Computed values

Compound; System; Method; Remark; Reactive adsorption energy E_ads vs. gas-phase adsorbate (more negative = stronger binding) [eV]
W(110) with adsorbed TaF5 and no other surface species or termination layer; coverage 0.88 per nm², reacted: split into TaF4 (on W) and F (on W), 1 Ta-F bond opened; r2SCAN+rVV10; "this method missed its lab check; counts from the monomer, though the vapour can be largely dimers; other products may be lower"; -2.82
hexafluoroacetylacetone (enol) adsorbed on Si(100)-(2×1), with one H on each dimer atom; coverage 0.85 per nm², reacted: C5H3O2F6 (with H from the surface, on Si); rev-vdW-DF2//r2SCAN+rVV10; "not checked against measurements; other products may be lower"; -1.49